DFT results

| crystal | symmetry | method | unscreened Drude plasma energy [eV] | minimum unscreened plasma energy over polarizations [eV] | energy of the lowest-lying plasmon [eV] | solar absorptivity of the opaque material [%] | luminous transmittance of a 10 nm thick film [%] | hyperbolic bandwidth [eV] |
|---|---|---|---|---|---|---|---|---|
| CrMnFeAl | R3m | DFT (r2SCAN) | 2.09 | 0.89 | 17.01 | 43 | 18 | 0.00 |